Simulation summary

bare W(110), reaction [C2H3O2]* + Hf(NMe2)4 → NMe2* + [C2H3O2]Hf(NMe2)3* (Hf(NMe2)4 = tetrakis(dimethylamido)hafnium) at a full inhibitor layer of acetic acid (bound by AcOH → C2H3O2* + ½ H2; 7.4 per nm²), 1.48 nm² cell, gas at 10 Pa
functional: transition-state theory on optB88-vdW//r2SCAN+rVV10
remark: not checked against measurements; from a constrained structure, not a true saddle; with estimated vibrations
log10 of the forward rate constant from the adsorbed state (s⁻¹) at 250 °C: -63.4

amorphous Al$_2$O$_3$ with 7.2×10¹⁴ OH/cm², reaction BCl3 → BCl2* + Cl*, at a gas pressure of 10 Pa, in a 1.11 nm² simulation cell
functional: transition-state theory on rev-vdW-DF2//r2SCAN+rVV10
remark: this method missed its lab check on sticking probabilities; includes a surface proton's move; one patch of a glass that a learned potential made; other bonds change too; the slab has a lower form
log10 of the forward rate constant from the adsorbed state (s⁻¹) at 250 °C: 8.9